Crystal; Symmetry; Case; Functional; Remark; Calculated bandgap energy [eV]
CrRh; P4/mmm; -; r2SCAN; -; 0.00
Al₈SiCN₄S₂; Amm2; -; HSE12s; -; 0.00
(10-10)-oriented Li₃YAs₂ surface; P-3m1; film 10.9 angstroms in thickness; HSE06; -; 0.73
(110)-oriented BaSrZnP₂ surface; Cmc2₁; film 8.2 angstroms in thickness; BLYP; -; 1.45
(0001)-oriented NbNi₃ surface; P6₃/mmc; film 6.4 angstroms in thickness; HSE06; -; 0.00
Ir₅Pd; P4/mmm; -; PBEsol; -; 0.00
(11-20)-oriented MgLaPt₄Al₂ surface; R-3m; film 6.4 angstroms in thickness; HSE06; -; 0.00
Mg2PtAg3O6; -; (010) film, about 14 Å thick ({11-20} on the underlying hexagonal axes); HISS; -; 0.00
hexagonal NiSe; P6₃/mmc; -; vdW-DF-cx; -; 0.00
Pd₆Cu₂Ge; P-62m; -; HSE06; -; 0.00
ordered Sn₀.₂₅Ge₀.₇₅Se₀.₂₅S₀.₂₅Te₀.₅; Pm; -; HSE06; doubtful: the k-points may have missed a band edge, or a crossing of bands; 0.54
Fr₃KCl₄; Cmmm; -; HSE06; -; 5.46